MnCoGa8 (Pm-3m); r2SCAN meta-GGA; largest site-resolved magnetic moment 2.14 μ_B; μ_0M 0.16 T; magnitude of the spin polarisation of the Fermi-level density of states 47 %; min(E_non-FM) − E_FM 114.7 meV per magnetic atom
Co3C2 (Immm); r2SCAN meta-GGA; largest site-resolved magnetic moment 1.38 μ_B; μ_0M 0.00 T; magnitude of the spin polarisation of the Fermi-level density of states 0.00 %; min(E_non-FM) − E_FM -85 meV per magnetic atom